First-principles data

An O atom (bonded to 3 In and 1 Zn at 2.07 to 2.25 Å) in InGaZnO$_{4}$ (amorphous, low density, 5.24 g/cm³) (melt-quench model no. 3, without defects) was studied in r²SCAN with semicore states (remark: such values missed their lab check; a learned potential made the glass), where its ¹⁷O quadrupolar coupling constant C_Q equals -2.96 MHz.
An O atom (bonded to 2 In and 1 Ga at 1.88 to 2.09 Å) in non-crystalline In-Ga oxide of metal composition In:Ga = 1:1 (melt-quench model no. 1, without defects) was studied in LAK on r²SCAN geometries (remark: such values missed their lab check; a learned potential made the glass; the sign means little, as η is near 1), where its ¹⁷O quadrupolar coupling constant C_Q equals 4.52 MHz.
An O atom (bonded to 2 In, 1 Ga and 1 Zn; 3.29 Å from the defect) at an O vacancy (charge +2; the missing O was bonded to 2 In and 1 Zn; nearest metals Zn at 2.1 Å, In at 2.2 Å, In at 2.3 Å, In at 3.3 Å and Zn at 3.5 Å) in amorphous In-Ga-Zn oxide (In:Ga:Zn = 2:1:3) was studied in HSE06 on r²SCAN geometries (remark: such values missed their lab check; a learned potential made the glass; the sign means little, as η is near 1), where its ¹⁷O quadrupolar coupling constant C_Q equals 3.71 MHz.
Within LAK on r²SCAN geometries, an O atom (bonded to 1 In, 1 Ga and 1 Zn at 1.86 to 2.10 Å) in a-InGaZnO (In:Ga:Zn = 1:1:2) (melt-quench model no. 3, without defects) (remark: such values missed their lab check; a learned potential made the glass) is found to have a ¹⁷O quadrupolar coupling constant C_Q of 4.33 MHz.